DFT results

formula; system; theory; remark; result
amorphous As₂Se₃ network; reaction Se-Se + HCl → Se-Cl + H-Se of one molecule with one Se-Se bond, lowest found in a search over such bonds; rev-vdW-DF2 on r²SCAN+rVV10 geometries; "the same calculation in r2SCAN+rVV10 missed its lab check on reaction energies; a learned potential made the glass; includes a settling of the glass itself"; reaction energy (from the free gas and the empty glass, negative if favourable) 0.07 eV
reaction SiH2Cl2* → SiH2Cl* + Cl* on Si-terminated PtSi(011) (axes b < a < c) precovered with 3.8 CH3 per nm²; 1.58 nm² cell; r²SCAN+rVV10//rev-vdW-DF2; not checked against measurements; reaction energy (each species adsorbed separately) -1.65 eV
bare GaN(10-10); reaction TiCl4 → TiCl3* + Cl* (dissociative adsorption), 0.99 nm² cell; HSE06-D3(BJ)//r²SCAN+rVV10; "not checked against measurements; other bonds change too"; reaction energy (from the separated reactants to the product) -3.82 eV
organosilicate glass (SiCOH) with one methyl group to three Si (modelled as Si30C10O55H30); reaction Si-CH3 + H2S → Si-SH + CH4 of one molecule with one Si-CH3 bond, at one 1.84 Å bond picked for a low transition state, with the attacked Si bonded to 3 O and 1 C, and the leaving C to 3 H and 1 Si at angles of 111°, 111° and 111° to the bond; rev-vdW-DF2 on r²SCAN+rVV10 geometries; "the same calculation in r2SCAN+rVV10 missed its lab check on reaction energies; the glass is a bond-switching model"; reaction energy (from the free gas and the empty glass, with the by-product removed to the gas, negative if favourable) -0.62 eV
formation of cyclo[CH₂CH₂CH₂CHCH]* and H* from cyclo[CH₂CH₂CH₂CH₂CH]* on the Rh(100) facet; -; RPBE//rev-vdW-DF2; not checked against measurements; reaction energy (each species adsorbed separately) -0.30 eV
amorphous Si2N2O with 1.7 NH2, 3.4 OH and 3.4 NH per nm²; etch step (*NH)2(*O)SiF + HCl(g) → (*NH)2SiClF + *OH (HCl breaking the Si-O back bond), at the Si that starts bonded to F at 1.59, O at 1.64, N at 1.69 and N at 1.71 Å, whose 1.64 Å bond breaks, 1.18 nm² cell; HSE06-D3(BJ)//r²SCAN+rVV10; "not checked against measurements; its edge-sharing tetrahedra may be unusually reactive; one patch of a glass that a learned potential made; one site of one small amorphous model; the surface is metastable, as it has a lower form"; reaction energy (from the separated reactants to the product) -0.18 eV
amorphous Si₂₈B₆P₄O₇₅ (BPSG, 3 B : 2 P : 14 Si); reaction P=O + HCl → P(Cl)-OH of one molecule with one P=O bond, at one 1.45 Å bond picked as typical, with the attacked P bonded to O at 1.45, O at 1.57, O at 1.57 and O at 1.58 Å, and the double bond's O to 1 P; r²SCAN on r²SCAN+rVV10 geometries; "the same calculation in r2SCAN+rVV10 missed its lab check on reaction energies; the glass is a bond-switching model"; reaction energy (from the free gas and the empty glass, negative if favourable) 1.07 eV
reaction Cu(hfac)2* + H* → Cu(hfac)* + Hhfac* on Al/Cu-terminated θ-CuAl2(101); Hhfac: hexafluoroacetylacetone (enol), hfac: hexafluoroacetylacetonate; RPBE//rev-vdW-DF2; "this method puts whole depositions too far uphill; a bond is so stretched that an adsorbate may be little more than its pieces"; reaction energy (each species adsorbed separately) -0.37 eV